{"formula": "rhombohedral KLaIn2Br6", "sg": "R3, No. 146", "xc": "r2SCAN+rVV10", "barycentre of the filled part of the In 5s band referenced to the valence band edge Ev [eV]": -2.12, "per-atom electron population of the occupied In(5p) states": 0.8, "per-atom electron population of the occupied Br(4p) states": 5.4, "barycentre of the filled part of the Br 4p band referenced to the valence band edge Ev [eV]": -2.12}
{"formula": "monoclinic Rb4As2S5", "sg": "Cm, No. 8", "xc": "r2SCAN+rVV10", "barycentre of the filled part of the S 3p band referenced to the valence band edge Ev [eV]": -1.65}
{"formula": "monoclinic CsYCo2Br8", "sg": "C2/m, No. 12", "xc": "r2SCAN+U+rVV10", "barycentre of the filled part of the Br 4p band referenced to the valence band edge Ev [eV]": -1.74}
{"formula": "Bi2Se2S", "sg": "Immm", "xc": "r2SCAN+rVV10", "barycentre of the filled part of the S 3p band referenced to the valence band edge Ev [eV]": -2.08}
{"formula": "monoclinic Rb2NaNpBr6", "sg": "P21/c, No. 14", "xc": "r2SCAN+U", "barycentre of the filled part of the Br 4p band referenced to the valence band edge Ev [eV]": -2.35}
{"formula": "monoclinic Ag2Cr2PS6", "sg": "C2/m, No. 12", "xc": "r2SCAN", "barycentre of the filled part of the S 3p band referenced to the valence band edge Ev [eV]": -3.83}
{"formula": "orthorhombic RbCeCuSe3", "sg": "Cmcm, No. 63", "xc": "r2SCAN+rVV10", "barycentre of the filled part of the Cu 3d band referenced to the valence band edge Ev [eV]": -1.73, "per-atom electron population of the occupied Se(4p) states": 4.7, "barycentre of the filled part of the Se 4p band referenced to the valence band edge Ev [eV]": -2.10}
{"formula": "monoclinic CsCd2ScBr8", "sg": "C2/m, No. 12", "xc": "r2SCAN+rVV10", "barycentre of the filled part of the Br 4p band referenced to the valence band edge Ev [eV]": -1.67}